1. 4H-SiC (P63mc), N on C's site, 4H polytype, hexagonal (h) C site, charge +1, no free-carrier scattering, 1e20 defects/cm³: r²SCAN + T-matrix and Boltzmann transport (remark: this method missed its lab check on dopants that give free carriers; the defect's scattering is probably a little low) phonon thermal conductivity normal to the c-axis at room temperature 441 W/m-K, κph(300 K) along c 356 W/m-K